{"compound": "NbZn6Sn", "space_group": "P4/mmm", "method": "PBEsol", "remark": "without LO-TO splitting", "highest phonon wavenumber at q = 0 (without LO–TO splitting) [cm^-1]": 227}